First-principles data

3-atom antimony nucleus on the clean monoclinic HfO2(-111) surface, unreacted with the surface | GGA-PBEsol (remark: the same calculation in r2SCAN+rVV10 missed its lab check; the heaped form may be barely stable, or a saddle) | energy of the heaped or upright form less the flat-lying form 0.98 eV
one Ta atom on free-standing monolayer 1H-MoS2 with two neighbouring S vacancies in the upper face | RPBE on r2SCAN+rVV10 geometries (remark: not checked against measurements; from below, a trap on the path costs more to leave; leaving the opening costs more) | energy barrier for penetration through the sheet from above, measured from the landing site 3.26 eV | activation energy for passing through the sheet from below, starting from the landing site 0.44 eV
surface reaction cyclo[CH(SiH3)CHCHCHCH](ads) → Cp(ads) + SiH3(ads) on Si-terminated C49-TiSi2(021) (a < c < b setting) | harmonic transition-state theory on r2SCAN+rVV10//rev-vdW-DF2 (remark: the same calculation in rev-vdW-DF2 missed its lab check on barriers; the barrier may be too low, as DFT didn't follow the whole path) | log10 k_fwd (s⁻¹) at 200 °C 1.5 | log10 k_fwd (s⁻¹) at 300 °C 3.7 | log10 k_fwd (s⁻¹) at 400 °C 5.2 | log10 of the reverse rate constant in s⁻¹ at 300 °C, per site at unit coverages 2.6 | log10 of the reactive uptake coefficient per gas-surface collision at T = 300 °C -0.1
amorphous In-Zn oxide (In:Zn = 1:3), O atom (neighbours Zn at 2.10 Å (which has 5 O), In at 2.14 Å (5 O), In at 2.17 Å (5 O), In at 2.19 Å (5 O); 3.12 Å from the defect) at an O vacancy (charge +1; the missing O was bonded to 2 In and 2 Zn; nearest metals In at 2.0 Å, Zn at 2.4 Å, In at 2.5 Å, Zn at 2.7 Å and Zn at 2.8 Å) | LAK on r2SCAN geometries (remark: not checked against measurements; a learned potential made the glass; it may ionize in a larger cell; this form is never the stable one in HSE06) | isotropic component of the ¹⁷O hyperfine tensor -39.4 MHz | ¹⁷O hyperfine principal value (smallest in magnitude) -30.8 MHz | ¹⁷O hyperfine principal value (intermediate in magnitude) -30.9 MHz | principal value of A(¹⁷O) with the largest magnitude -56.6 MHz
the reaction CH2C(O)O* → CHC(O)O* + H* on Mo(110) | r2SCAN+rVV10//rev-vdW-DF2 (remark: not checked against measurements) | reaction energy at infinite separation of the adsorbed species 0.03 eV
initially bare TiN(100), then modified (N replaced by 2 O: 2.8 per nm²), recoil ejection of TiO from the surface, kick along the outward normal to the group TiO as a whole, which has 3 Ti-N and 2 Ti-O bonds to the surface and whose Ti lies 1.64 Å below the highest atom, 0.71 nm² cell at 0 K | r2SCAN+rVV10 on r2SCAN geometries (remark: not checked against measurements) | rigid separation energy of neutral TiO from the surface (no atoms relaxed) 7.25 eV
HF on β-Si3N4(0001) (6.0 F/nm², 6.0 NH/nm²), coverage 0.67 per nm², intact | r2SCAN+rVV10 (remark: not checked against measurements) | electronic adsorption energy ΔE_ads, exothermic negative -0.39 eV
an O vacancy near the interface of Al2O3 on Al0.25Ga0.75N(0001), 3.0 Å into the amorphous Al2O3 from interface 1, the Ga face, (0001), of Al0.25Ga0.75N against Al2O3, at a site bonded to 4 Al | HSE06 hybrid DFT (remark: one site in one model; this method missed its lab check) | Fermi level position above the Al0.25Ga0.75N VBM where the stable charge state changes between +1 and 0 3.35 eV | (+1/0) charge transition level below the CBM of Al0.25Ga0.75N 0.37 eV | ε(+1/0) − E_VBM, a-Al2O3 3.82 eV | E_CBM(a-Al2O3) − ε(+1/0) 1.62 eV